DFT results

Calculations on an isolated Ru adatom on one Mo layer pseudomorphic with W(110) with r2SCAN+rVV10 (remark: this method missed its lab check on metal adatoms; the added element's arrangement is assumed) yield an energy of adsorption from the free atom (negative for stable adsorption) of -6.205 eV.
Calculations on a single Co adatom on Ru(0001) with Mn in a quarter of its top layer with r2SCAN+rVV10 (remark: this method missed its lab check on metal adatoms; the added element's arrangement is assumed) yield an energy of adsorption from the free atom (negative for stable adsorption) of -4.119 eV.
With r2SCAN+rVV10, we obtain for a single Ru adatom on fcc Co(100) (remark: this method missed its lab check on metal adatoms) an energy of adsorption from the free atom (negative for stable adsorption) of -4.990 eV.
Calculations on a single tungsten adatom on one pseudomorphic layer of W on Mo(110) with r2SCAN+rVV10 (remark: this method missed its lab check on metal adatoms; the added element's arrangement is assumed) yield an energy of adsorption from the free atom (negative for stable adsorption) of -6.936 eV.
With RPBE, we obtain for isolated Mo_ad on Ta(110) (biaxial tension, ε = 1.5%) (remark: the same calculation in r2SCAN+rVV10 missed its lab check on metal adatoms) an energy of adsorption from the free atom (negative for stable adsorption) of -4.745 eV.
With r2SCAN+rVV10, we obtain for a single Mo adatom on Cu(111) with Zn in a quarter of its top layer (remark: this method missed its lab check on metal adatoms; the added element's arrangement is assumed) an energy of adsorption from the free atom (negative for stable adsorption) of -2.523 eV.
Calculations on a single W adatom on one layer of pseudomorphic Ru on Rh(111) with DFT (PBEsol) (remark: the same calculation in r2SCAN+rVV10 missed its lab check on metal adatoms; the added element's arrangement is assumed) yield an energy of adsorption from the free atom (negative for stable adsorption) of -8.047 eV.
With RPBE, we obtain for a single Ag adatom on the bare Ti termination of TiN(111) (remark: the same calculation in r2SCAN+rVV10 missed its lab check on metal adatoms; the program warned about an electronic state; the slab's magnetism may be an artefact) an energy of adsorption from the free atom (negative for stable adsorption) of -2.497 eV.
With r2SCAN+rVV10, we obtain for an adsorbed Ti monomer on ML 1T-HfS$_2$ (remark: this method missed its lab check on metal adatoms; may depend on the cell and k-mesh) an energy of adsorption from the free atom (negative for stable adsorption) of -4.149 eV.